GePBr in C2 by GGA-PBE => calculated band-gap energy 0.0 eV